First-principles data

## m-zirconia, (Hf_Zr–Mg_Zr) defect complex, charge -1, spin 1/2, about C1 symmetry, nucleus: Zr with 7 O at 2.03 to 2.25 Å, 2.2 Å from the atom with the most spin
DD-PBE0 on HSE06 geometries results
remark: this charge is never the stable one; the isotropic part is numerically unsure by about 3 MHz; the isotropic part lacks core polarization
isotropic ⁹¹Zr hyperfine coupling a: 10.8 MHz